Calculated properties

low-density amorphous structure of InGaZnO4 at 4.75 grams per cubic centimetre, O atom (bonded to 2 In and 1 Ga; 3.57 Å from the defect) at interstitial H (charge -1; as H on metal; nearest metals In at 1.7 Å, Ga at 2.8 Å, Ga at 3.5 Å and Zn at 3.7 Å) by r²SCAN (remark: such values missed their lab check; a learned potential made the glass; usually not the lowest form at this charge) → ¹⁷O C_Q 4.67 MHz, η_Q 0.46